First-principles data

With DFT (r2SCAN), we obtain for Li4CaAl2 [I4/mmm] a shear modulus of 21 GPa and a Young modulus of 51 GPa.
Calculations on wurtzite-derived Zn2SbN3 [Cmc21] with r²SCAN+rVV10 yield a shear modulus of 69 GPa and a Young modulus of 181 GPa.
With DFT (r2SCAN), we obtain for TaCo [Cmcm] a shear modulus of 90 GPa and a Young modulus of 237 GPa.
With DFT (r2SCAN), we obtain for Y2Cu5Be2Al3 [C2/m] a shear modulus of 70 GPa and a Young modulus of 174 GPa.
With DFT (r2SCAN), we obtain for CrV2O4 [P1] a shear modulus of 72 GPa and a Young modulus of 187 GPa.
Calculations on Sc4Zr2Ti3Al19 [Pmmm] with DFT (r2SCAN) yield a shear modulus of 77 GPa and a Young modulus of 185 GPa.
With r²SCAN+U, we obtain for Ba3CoO5 [I4/mcm] a shear modulus of 38 GPa and a Young modulus of 99 GPa.
With DFT (r2SCAN), we obtain for LuBiO4 [P2/c] a shear modulus of 33 GPa and a Young modulus of 93 GPa.
With DFT (r2SCAN), we obtain for NaTa11B4Bi2 [I-4m2] a shear modulus of 57 GPa and a Young modulus of 148 GPa.
With DFT (r2SCAN), we obtain for Nb2Ga2GeSi [Amm2] a shear modulus of 104 GPa and a Young modulus of 255 GPa.
With DFT (r2SCAN), we obtain for CsZr3CoP2S2 [R-3m] a shear modulus of 54 GPa and a Young modulus of 136 GPa.
Calculations on Cr2(TeO3)3 [P63/m] with DFT (r2SCAN) yield a shear modulus of 22 GPa and a Young modulus of 58 GPa.